formula	space group	system	method	remark	result
monoclinic BaBiO3	C2/m	-	r²SCAN	-	G 46 GPa; tensile modulus 123 GPa
Ca7GeRu16O48	Cm	-	r²SCAN	-	largest atom-resolved magnetic moment 1.41 μB; saturation magnetic polarisation Js 0.00 T; ferromagnetic stabilization energy relative to the lowest competing magnetic order -138 meV per magnetic atom
Sc4SiS2	Cmcm	-	r²SCAN	-	K0 95 GPa
Y4Mg3In	R-3m	-	r²SCAN	-	net spin moment 0.0 μB/atom
Bi23Ge2AsO40	P1	-	r2SCANh	-	calculated energy band gap 3.6 eV
Fe6Ga2B	Fm-3m	(110) face	r²SCAN	-	workfunction 4.4 eV
Co8RuGe8Te7	P1	(10-1) surface	r²SCAN	may be polar	surface energy σ 0.8 J m⁻²
Bi3Se2Br	Cmmm	-	r2SCAN+rVV10	-	density 8.22 g/cm³; energy above the lowest-energy combination of other phases 251 meV atom⁻¹; atomization energy per atom 2.61 eV/atom; Fermi-level density of states 0.38 per eV per atom
Cu2ZnIn2S5	Cm	V on In's site	the study of a defect (r2SCAN, against HSE06's band edges)	-	E_form (mid-gap Fermi level, growth conditions favoring the defect) 0.64 eV
Ca4Ga2N	I41/amd	-	r²SCAN	-	atomic volume 23 Å³/atom
Hf3HgN	Cmcm	neutral nitrogen vacancy (V_N), nitrogen-rich environment	r²SCAN	-	E_form 4.8 eV
wurtzite GaN	P63mc	copper at an interstitial site (Cu_i)	a hydrogen-like model (on r2SCAN's band mass)	a hydrogen-like estimate	donor level below the CBM (DD-RSH-CAM) 0.03 eV
Ca12AgV7O32	P1	-	r²SCAN	-	ΔEf -2.8 eV/atom
Sn8Ge7VF48	Fmmm	-	r2SCAN0	-	ΔEf -2.6 eV/atom
karrooite (MgTi2O5)	-	-	HSE	-	net spin moment 0.0 μB/atom
Ti2Si2O7	C2/m	(111) face	r²SCAN	-	surface energy σ 1.1 J m⁻²